{"formula": "SiH3 adsorbed on Si-terminated Mo3Si(110) precovered with 6.7 I per nm²", "case": "1.35 nm² cell", "xc": "RPBE//rev-vdW-DF2", "remark": "the same calculation in rev-vdW-DF2 missed its lab check on clean surfaces", "formation energy w.r.t. SiH4(g) + H2(g) [eV]": 0.99, "adsorption energy penalty vs. the clean surface (positive = weaker binding) [eV]": 1.66}
{"formula": "amorphous indium-zinc oxide (1:5 In:Zn)", "case": "O atom (bonded to 4 Zn; 3.23 Å from the defect) at interstitial H (charge +1; as a hydroxyl; nearest metals Zn at 2.2 Å, Zn at 2.3 Å, Zn at 2.5 Å, Zn at 2.8 Å and Zn at 2.9 Å)", "xc": "r2SCAN", "remark": "not checked against measurements; a learned potential made the glass; without the cell's charged background, about 0.2 eV higher per unit of positive charge; with the core hole its sign may differ", "O 1s binding energy shift in the initial-state approximation, relative to the O mean in the pristine film [eV]": 0.07, "initial-state O 1s core-level binding energy shift relative to the same atom in the defect-free structure [eV]": 0.05}
{"formula": "Mo", "sg": "Im-3m", "case": "Ru_Mo-N_i pair, 4.84 Å pair in a 108-site cell, 1 host atom common to both first shells, N–Mo coordination number 6", "xc": "r2SCAN", "remark": "not checked against measurements; the interaction reaches far, so further shells and periodic images may matter", "binding energy (positive for attraction) [eV]": 0.207}
{"formula": "tetragonal P42/nmc HfO2 with Be substituting 3.12% of the cation sites and charge-compensating vacancies on 1.56% of the O sites", "case": "Hf31BeO63 SQS supercell, one configuration, matched to the polar phase's (001) plane at 0% biaxial strain, own lowest-energy orientation", "xc": "r2SCAN+rVV10", "remark": "this method missed its lab check; the tetragonal cell is distorted, and is tetragonal only on average", "ΔE relative to the polar Pca2_1 film [meV per formula unit]": 35.1}
{"formula": "a parallel bilayer of CdI2-type ZnCl2 on HfS2 in AbC AbC stacking", "case": "sites lettered from the bottom, anions in capitals, strained to a common lattice", "xc": "LDA", "remark": "not checked against measurements", "Ev vs. top-surface vacuum level [eV]": -6.193, "CB edge position vs. top vacuum level [eV]": -5.391}
{"formula": "amorphous In-Ga-Zn oxide (In:Ga:Zn = 2:1:1)", "case": "O atom (bonded to 2 In, 1 Ga and 1 Zn; 2.86 Å from the defect) at an O vacancy (charge 0; the missing O was bonded to 1 In and 2 Ga; nearest metals Ga at 1.1 Å, Ga at 1.7 Å, In at 2.6 Å, In at 3.0 Å and Zn at 3.3 Å)", "xc": "HSE06 on r2SCAN geometries", "remark": "such values missed their lab check; a learned potential made the glass; the sign means little, as η is near 1", "nuclear quadrupole coupling constant C_Q of ¹⁷O [MHz]": 1.58}
{"formula": "bixbyite In2O3", "sg": "Ia-3", "case": "Co on In's site, on the In site with 6 O neighbours at a mean 2.18 Å, net spin 1 μB at charge +1 and 2 μB at charge 0, in a metastable form at charge 0", "xc": "HSE06", "remark": "a lower electronic state was found", "mass-weighted atomic displacement between the relaxed +1 and 0 charge states [amu^½ Å]": 2.28, "ΔR_max between charge states +1 and 0 [Å]": 0.26}
{"formula": "GaN (gallium nitride)", "case": "Mn incorporated on the Ga sublattice paired with Zn incorporated on the Ga sublattice, charge 0, spin 3/2, about Cs symmetry, nucleus: Ga with 4 N at 1.93 to 1.97 Å, 3.17 Å from the atom with the most spin, mean of 2 alike", "xc": "DD-PBE0 on HSE06 geometries", "⁶⁹Ga quadrupole coupling constant [MHz]": 11.3, "atomic spin population (Voronoi partitioning) [electrons]": 0.012}
{"formula": "cadmium-doped cubic BN (space group F-43m), 1.56% B-site substitution, 1.3×10²¹ cm⁻³", "case": "regularly spaced neutral dopants, constrained to the pristine r2SCAN cell, no SO coupling", "xc": "LAK on r2SCAN geometries", "remark": "not checked against measurements; the valence band edge is ill-defined", "calculated majority-spin in-gap impurity band centroid above the valence band edge [eV]": 0.47, "calculated E_min − E_VBM for the majority-spin impurity band in the gap [eV]": 0.38, "calculated highest energy of the dopant-induced gap band in the majority spin channel with respect to the VBM [eV]": 0.58, "fractional occupation of the majority-spin impurity band in the band gap [%]": 100, "proportion of the impurity-induced majority-spin gap states residing on cadmium [%]": 19, "contribution of the atoms neighboring Cd to the majority-spin in-gap impurity band [%]": 41}
{"formula": "amorphous In-Zn oxide (In:Zn = 2:1)", "case": "O atom (neighbours Zn at 1.96 Å (which has 4 O), Zn at 2.01 Å (5 O), In at 2.09 Å (5 O), In at 2.52 Å (6 O)), defect-free, quenched sample 2, 1 eV broadening, energy scale calibrated to ZnO's measured peak", "xc": "r2SCAN with half a core hole", "remark": "such values missed their lab check; a learned potential made the glass", "X-ray absorption onset E_onset at the O K edge (0.25 Mb criterion) [eV]": 531.53, "spectral centroid Ec of the oxygen K-edge absorption in the range 528 to 548 eV [eV]": 538.34, "O K-edge XAS peak position (only peak) [eV]": 536.1}
{"formula": "Sb_Sc defect in the topmost plane of the Sc-terminated (010) surface of ScSi", "case": "axis convention c < a < b, Sb does not stay on the substitutional site", "xc": "rev-vdW-DF2", "remark": "metastable, as the impurity lies lower away from the site", "Sb height above the topmost atoms of the clean surface [Å]": 1.21, "off-center displacement of Sb [Å]": 1.75, "nearest-neighbor Sb–Si distance [Å]": 2.67, "nearest-neighbor Sb–Sc distance [Å]": 2.84, "Bader effective charge of Sb [e]": -0.31, "maximum atomic displacement d_max in the host [Å]": 0.19}
{"formula": "anatase TiO2(001), initially without adsorbates, modified by swapping 10.9 O per square nanometre for 2 F apiece", "case": "1.28 nm² slab cell", "xc": "HSE06//r2SCAN+rVV10", "remark": "a rebuilt layer, which a real surface needn't reach; the starting surface has a lower form", "shift of the vacuum level from the unmodified surface, relative to the potential deep in the slab [eV]": 2.47}
{"formula": "4H-SiC", "sg": "P6_3mc", "case": "Ga incorporated on the Si sublattice paired with Mg incorporated on the Si sublattice, 4H polytype, charge -1, spin 1, on the hexagonal site of Si and the quasi-cubic site of Si, about C1 symmetry, nucleus: Si with 4 C at 1.85 to 1.89 Å, 3.76 Å from the atom with the most spin", "xc": "HSE06", "remark": "the ground state is unsure; the isotropic part lacks core polarization", "eigenvalue of A(²⁹Si) closest to zero [MHz]": 14.3, "middle principal silicon-29 HFC value by magnitude [MHz]": 15.0, "silicon-29 hyperfine interaction along the principal axis of strongest coupling [MHz]": 15.6}
{"formula": "gas-phase oxidative addition Rh(hfac)(CO)2 + H2O → RhH(hfac)(OH)(CO)2, hfac = 1,1,1,5,5,5-hexafluoropentane-2,4-dionate", "case": "hfac: hexafluoroacetylacetonate", "xc": "ωB97M-V//ωB97X-D3(BJ)", "remark": "this method missed its lab check on transition metals' reaction enthalpies", "reaction enthalpy ΔHr (298 K) [kJ/mol]": 108.1, "Gibbs free energy of the products relative to the reactants at 100 °C and 1 bar [kJ/mol]": 161.9, "Gibbs free energy of the products relative to the reactants at 200 °C and 1 bar [kJ/mol]": 176.4, "Gibbs free energy of the products relative to the reactants at 300 °C and 1 bar [kJ/mol]": 190.8, "Gibbs free energy of the products relative to the reactants at 400 °C and 1 bar [kJ/mol]": 204.9}
{"formula": "a single Fe adatom on bare InP(110)", "xc": "rev-vdW-DF2", "remark": "the same calculation in r2SCAN+rVV10 missed its lab check on metal adatoms; the adatom is metastable, as it's lower once it enters or rearranges the surface; it lies within the top layers, so is no ordinary adatom; functionals disagree on its spin", "atomic adsorption energy with respect to the isolated atom (negative means binding) [eV]": -2.977}
{"formula": "hydroxylated α-Al2O3(0001) (15.3 bridging OH/nm²)", "case": "W atom (in Cl4W; bonded to 4 Cl, and to O of the surface) of the adsorbed product of the step O-H* + WCl5 → O-WCl4* + HCl, areal coverage of 0.73 per square nanometer", "xc": "r2SCAN ΔSCF on r2SCAN+rVV10 geometries", "remark": "not checked against measurements; the product may have lower forms; less sure, as electrons probably drifted into a level that the hole pulls down; about the mean of a spin-split line; less sure for a transition metal in a compound", "EB(W 4f7/2) − EB(W 4f7/2 of W bonded to 6 F in gas-phase WF6) [eV]": -6.68, "final-state contribution to the W 4f7/2 core-level shift relative to W bonded to 6 F in gas-phase WF6 [eV]": -2.01}